1. monoclinic C10H8N2S2 in P2_1/c, #14, at 1.5 GPa: HSE06+D3 a 8.077 Å, lattice constant b 6.347 Å, unit-cell edge length c 9.220 Å, mass density 1.681 g cm⁻³, mean NN distance 1.235 Å, distance from sulfur to the closest atom in its first coordination shell 1.716 Å
2. zircon-type ytterbium orthoarsenate, +3% uniaxial strain along [001]: DFT-HSE06 mean transverse strain ε_trans -0.952 %
3. orthorhombic Ag4Au3Sr2 in Fmmm, #69, +0.75% uniaxial strain along [001]: DFT-PBEsol DOS within ~0.2 eV of E_F 0.331 states/eV per atom, strain energy E_s 0.429 meV/atom, stress along the uniaxial loading direction (positive for tension) 0.739 GPa
4. 3R-tantalum(IV) selenide, at 8 GPa: r²SCAN+D3(BJ) volume change -11.56 %
5. Co5Pd in P-3m1: DFT-HSE06 DOS within ~0.2 eV of E_F 0.438 states/eV per atom, spin polarization near the Fermi level -49.77 %, maximum spin magnetic moment on a single atom 2.157 μB
6. tetragonal Cu2Ba2STeF2 in P4mm, #99: PET-MAD-S 1.6 (machine-learned potential) (remark: without LO-TO splitting) highest-frequency Γ mode without LO–TO splitting 280 cm^-1
7. orthorhombic Na4CsCl5 in Immm, #71: TASK calculated E_g^dir 8.086 eV
8. orthorhombic IrRu5W2 in Amm2, #38: r²SCAN+rVV10 volume 14.0 Å^3/atom